Ge5O16Pb7 in Pm, No. 6; MACE-MPA-0 (machine-learned potential) (remark: doubtful: it relaxed to a cell whose proportions differ from the given one's by over 8%); enthalpy of mixing ΔH_mix from the P42/mbc end members Pb3O4 and Ge3O4 122.7 meV atom⁻¹